According to r2SCAN, a N_C center (site 6 of 6) in GeSi3C3Sn [P1, #1] (1 out of 12) (remark: doubtful: a label or description may not fit the structure that was computed) has an average bond length at the dopant site (4 nearest neighbors) of 2.053 Å.

At the r2SCAN level, a Be atom occupying an Ag lattice site in chalcopyrite silver gallium telluride (1 in 8) shows an average bond length at the dopant site (4 nearest neighbors) of 2.502 Å and a relative change in mean atomic volume of -1.258 %.

At the r2SCAN level, a Ru_Fe center in CuFeI4 [C2, #5] (1 out of 6) (remark: doubtful: a missing or small moment may come from starting with too little spin, or none) shows an average bond length at the dopant site (4 nearest neighbors) of 2.571 Å.

According to HSE06, an Ag_V center in TaVO5 [Pnma, #62] (1 out of 4) has an average bond length at the dopant site (4 nearest neighbors) of 2.219 Å and a relative change in mean atomic volume of 2.439 %.

At the HSE06 level, a Tl_Cs center (4-fold site) in Cs4In2S5 [P-1, #2] (1 out of 16) (remark: doubtful: the result may have an error that comes from the set-up or the analysis) shows an average bond length at the dopant site (4 nearest neighbors) of 3.291 Å.

At the r2SCAN level, a Se_C center (site 4 of 4) in 8H-silicon carbide [P6_3mc, #186] (doped with 12.5% selenium) shows an average bond length at the dopant site (4 nearest neighbors) of 2.877 Å and a relative change in mean atomic volume of 15.61 %.

According to r2SCAN, a Mo_Cu center in Cu3AsS4 [P-43m, #215] (1 out of 12) has an average bond length at the dopant site (4 nearest neighbors) of 2.234 Å and a relative change in mean atomic volume of 4.051 %.

According to HSE06, a Li_Al center (site 2 of 3) in aluminum tetraoxycarbide (Al4CO4) [Cmc2_1, #36] (1 out of 24) (remark: doubtful: a label or description may not fit the structure that was computed) has an average bond length at the dopant site (4 nearest neighbors) of 2.054 Å.

At the PBEsol level, a Sn_Ga center (4-fold site) in Ca2AgGa3Ge4 [C222, #21] (1 out of 9) shows an average bond length at the dopant site (4 nearest neighbors) of 2.829 Å and a relative change in mean atomic volume of 1.855 %.

At the r2SCAN level, a Si_B center (site 5 of 7) in B7N4P3 [Imm2, #44] (doped with 14.3% silicon) shows an average bond length at the dopant site (4 nearest neighbors) of 2.584 Å and a relative change in mean atomic volume of 12.40 %.

According to r2SCAN, a Sb_Cu center in wurtzstannite copper zinc silicon selenide (1 out of 8) (remark: doubtful: the cells may differ in a second way, such as a distortion that only some of them made, so their differences needn't come from the stated change) has an average bond length at the dopant site (4 nearest neighbors) of 2.715 Å.

At the r2SCAN level, an Au_Si center in α-quartz silica [P3_221, #154] (doped with 8.33% gold) shows an average bond length at the dopant site (4 nearest neighbors) of 1.928 Å and a relative change in mean atomic volume of 3.692 %.